Simulation summary

alpha-selenium(IV) oxide by evGW0@r²SCAN → calculated band-gap energy 5.73 eV